Simulation summary

At the r2SCAN with semicore states level, an In atom (bonded to 5 O at 2.07 to 2.30 Å) in In2O3 in the amorphous state (non-defective cell, melt-quench realization 3) (remark: such values missed their lab check, which had only other elements; a learned potential made the glass; the sign means little, as η is near 1) shows a quadrupole coupling C_Q of ¹¹⁵In of -249 MHz. According to r2SCAN with semicore states, an In atom (bonded to 6 O at 2.11 to 2.44 Å) in a-In–Ga–Zn–O with cation ratio In:Ga:Zn = 3:2:1 (non-defective cell, melt-quench realization 1) (remark: such values missed their lab check, which had only other elements; a learned potential made the glass) has a quadrupole coupling C_Q of ¹¹⁵In of -228 MHz. At the LAK on r2SCAN geometries level, an In atom (bonded to 5 O at 2.11 to 2.35 Å) in a-InGaZnO4 model prepared by cooling at 3 K/ps (non-defective cell, melt-quench realization 1) (remark: such values missed their lab check, which had only other elements; a learned potential made the glass) shows a quadrupole coupling C_Q of ¹¹⁵In of -198 MHz. According to LAK on r2SCAN geometries, an In atom (bonded to 6 O; 3.93 Å from the defect) at an O vacancy holding one H (charge +1; as H on metal; the missing O was bonded to 1 In and 2 Ga; nearest metals Ga at 1.9 Å, Ga at 2.0 Å, In at 2.3 Å, In at 3.3 Å and Ga at 3.5 Å) in amorphous In-Ga-O with In:Ga = 1:2 (remark: such values missed their lab check, which had only other elements; a learned potential made the glass; the sign means little, as η is near 1) has a quadrupole coupling C_Q of ¹¹⁵In of -163 MHz. At the LAK on r2SCAN geometries level, an In atom (bonded to 5 O at 2.08 to 2.19 Å) (the higher in coupling of 2 such) in a-In–Ga–Zn–O with cation ratio In:Ga:Zn = 2:1:1 (non-defective cell, melt-quench realization 1) (remark: such values missed their lab check, which had only other elements; a learned potential made the glass) shows a quadrupole coupling C_Q of ¹¹⁵In of -138 MHz. At the r2SCAN level, an In atom (bonded to 6 O; 3.66 Å from the defect) (the lower in coupling of 2 such) at an O vacancy holding two H (charge 0; as two H on metals; the missing O was bonded to 4 In; nearest metals In at 2.1 Å, In at 2.2 Å, In at 2.3 Å, In at 2.3 Å and In at 3.4 Å) in amorphous In-Ga-Zn oxide (In:Ga:Zn = 10:1:1) (remark: such values missed their lab check, which had only other elements; a learned potential made the glass) shows a quadrupole coupling C_Q of ¹¹⁵In of -194 MHz and a field-gradient asymmetry η of 0.65. At the LAK on r2SCAN geometries level, an In atom (neighbours O at 2.10, 2.12, 2.16, 2.19 and 2.35 Å; nearest metal Ga at 2.87 Å; 3.74 Å from the defect) at an O vacancy (charge +2; the missing O was bonded to 2 Ga and 1 Zn; nearest metals Ga at 1.8 Å, Zn at 2.0 Å, Ga at 2.7 Å, Zn at 3.0 Å and Zn at 3.5 Å) in amorphous In-Ga-Zn oxide (In:Ga:Zn = 1:3:6) (remark: such values missed their lab check, which had only other elements; a learned potential made the glass; includes a lasting rearrangement of the glass) shows a quadrupole coupling C_Q of ¹¹⁵In of -122 MHz and a field-gradient asymmetry η of 0.68. According to LAK on r2SCAN geometries, an In atom (bonded to 6 O; 2.74 Å from the defect) at an O vacancy holding two H (charge +2; as one H on metal and a hydroxyl; the missing O was bonded to 1 In and 2 Ga; nearest metals In at 1.8 Å, Ga at 1.8 Å, Ga at 2.7 Å, Ga at 2.9 Å and Ga at 3.5 Å) in amorphous In-Ga-O with In:Ga = 3:1 (remark: such values missed their lab check, which had only other elements; a learned potential made the glass) has a quadrupole coupling C_Q of ¹¹⁵In of -156 MHz.